Computed values

When B on Ga's site in alpha-Ga2O3 (R-3c) (charge +4, B relaxed off the site) is calculated with DFT-PBEsol, the boron–oxygen separation for the 6th closest O in the combined coordination environment of B and its unrelaxed site is 2.50 Å.